BCl₃ on a graphite(0001) slab, molecular adsorbate, areal density 0.77 nm⁻² by r2SCAN+rVV10 → min. nonbonded d(Cl···C), Cl in adsorbate, C in surface 3.52 Å, largest change in B-Cl bond length on adsorption 0.002 Å